Calculated properties

GeSiO4 (space group P2/c), (001) surface, 4.7 Å film | PBE | average nearest-neighbor distance: 1.660 Å | slab thickness between the outermost nuclei: 4.031 Å | shortest interatomic distance: 1.628 Å
ordered Cd0.5Hg0.5S(11-20) slab (space group P3m1), slab thickness = 8.4 Å | PBE | average nearest-neighbor distance: 2.509 Å | slab thickness between the outermost nuclei: 6.660 Å | shortest interatomic distance: 2.467 Å
SnSi4C3Ge2(11-20) slab (space group P3m1), slab thickness = 6.9 Å | PBEsol | average nearest-neighbor distance: 1.981 Å | slab thickness between the outermost nuclei: 6.948 Å | shortest interatomic distance: 1.787 Å
Ag, (0001) film, about 10 Å thick, with Al for the outermost Ag | PBEsol | average nearest-neighbor distance: 2.805 Å | thickness t measured between outermost atomic centres: 6.940 Å | nearest-neighbor distance between a substituted site and the rest of the film: 2.805 Å
Co2MoB4(001) slab (space group Immm), slab thickness = 18.6 Å | PBE | average nearest-neighbor distance: 1.937 Å | slab thickness between the outermost nuclei: 16.89 Å | shortest interatomic distance: 1.788 Å
WSi2, (0001) film, approximately 9 Å thick, with As on the outermost Si sites | PBE | average nearest-neighbor distance: 2.519 Å | thickness t measured between outermost atomic centres: 7.088 Å | nearest-neighbor distance between a substituted site and the rest of the film: 2.687 Å
TaFeN2(11-20) slab (space group P-6m2), slab thickness = 4.4 Å | PBE | average nearest-neighbor distance: 2.007 Å | slab thickness between the outermost nuclei: 2.797 Å | shortest interatomic distance: 1.929 Å
TiZrSr2O6(100) slab (space group I4/m), slab thickness = 5.6 Å | PBEsol | average nearest-neighbor distance: 2.002 Å | slab thickness between the outermost nuclei: 4.772 Å | shortest interatomic distance: 1.762 Å
rocksalt BiLu(001) slab (space group Fm-3m), slab thickness = 15.3 Å | PBEsol | average nearest-neighbor distance: 3.025 Å | slab thickness between the outermost nuclei: 12.61 Å | shortest interatomic distance: 2.965 Å
InTi2C MAX phase(11-20) slab, slab thickness = 6.2 Å | PBEsol | average nearest-neighbor distance: 2.248 Å | slab thickness between the outermost nuclei: 4.530 Å | shortest interatomic distance: 1.978 Å
PtPd3Te4(10-10) slab (space group P-3m1), slab thickness = 3.6 Å | PBEsol | average nearest-neighbor distance: 2.693 Å | slab thickness between the outermost nuclei: 1.984 Å | shortest interatomic distance: 2.688 Å
α-cristobalite SiO2(100) slab (space group P4_12_12), slab thickness = 7.6 Å | PBE | average nearest-neighbor distance: 1.638 Å | slab thickness between the outermost nuclei: 4.627 Å | shortest interatomic distance: 1.632 Å
ZrTi2N3 (space group Immm), (010) surface, 4.4 Å film | PBE | average nearest-neighbor distance: 2.096 Å | slab thickness between the outermost nuclei: 2.303 Å | shortest interatomic distance: 2.067 Å
CdHf(110) slab (space group P4/nmm), slab thickness = 6.4 Å | PBEsol | average nearest-neighbor distance: 2.991 Å | slab thickness between the outermost nuclei: 4.250 Å | shortest interatomic distance: 2.967 Å
TaSi2, (001) film, approximately 9 Å thick, with Hf on the outermost Ta sites | PBE | average nearest-neighbor distance: 2.603 Å | thickness t measured between outermost atomic centres: 6.780 Å | nearest-neighbor distance between a substituted site and the rest of the film: 2.680 Å
ordered InSe0.5S0.5 (space group R3m), sheet, N = 2 layers | PBE+D3(BJ) | average nearest-neighbor distance: 2.598 Å | thickness t measured between outermost atomic centres: 13.47 Å | average interlayer spacing: 8.188 Å
Al4CuPt(100) slab (space group I422), slab thickness = 9.2 Å | PBE | average nearest-neighbor distance: 2.522 Å | slab thickness between the outermost nuclei: 7.634 Å | shortest interatomic distance: 2.484 Å
Si3CGe2(100) slab (space group Imm2), slab thickness = 5.4 Å | PBEsol | average nearest-neighbor distance: 2.058 Å | slab thickness between the outermost nuclei: 4.556 Å | shortest interatomic distance: 1.803 Å
MoSeTe (space group Pm), sheet, N = 2 layers | PBE+D3(BJ) | average nearest-neighbor distance: 2.590 Å | thickness t measured between outermost atomic centres: 10.52 Å | average interlayer spacing: 6.754 Å
InCu2ScO4(010) slab (space group C2/m), slab thickness = 8.1 Å | LDA | average nearest-neighbor distance: 1.863 Å | slab thickness between the outermost nuclei: 6.323 Å | shortest interatomic distance: 1.787 Å
NbTaTiC3(110) slab (space group I4mm), slab thickness = 8.9 Å | PBE | average nearest-neighbor distance: 2.120 Å | slab thickness between the outermost nuclei: 6.754 Å | shortest interatomic distance: 2.047 Å
TaVC2(110) slab (space group P4/mmm), slab thickness = 4.4 Å | PBE | average nearest-neighbor distance: 2.070 Å | slab thickness between the outermost nuclei: 2.198 Å | shortest interatomic distance: 2.028 Å
ordered Hf0.5Zr0.5N(11-20) slab (space group P-6m2), slab thickness = 6.3 Å | PBEsol | average nearest-neighbor distance: 2.125 Å | slab thickness between the outermost nuclei: 4.700 Å | shortest interatomic distance: 2.061 Å
ScInO3(001) slab (space group C2/m), slab thickness = 6.6 Å | PBEsol | average nearest-neighbor distance: 2.089 Å | slab thickness between the outermost nuclei: 4.361 Å | shortest interatomic distance: 2.041 Å